Simulation summary

ωB97X-D3(BJ) run on gas-phase reaction MoH2Cp2 + Si(OCH3)(OSiH3)3 → MoH(OSi(OSiH3)3)Cp2 + CH4, second reactant: a molecular model of a methoxy group; surface modeled: silica finished: Mo-O distance (new bond in the first product) = 2.07 Å, Mo-O Mayer bond order (new bond in the first product) = 0.58, Hirshfeld charge on the Mo in the first product = 0.51 e, C-H distance (new bond in the second product) = 1.10 Å, C-H Mayer bond order (new bond in the second product) = 1.00, Hirshfeld charge on the C in the second product = -0.17 e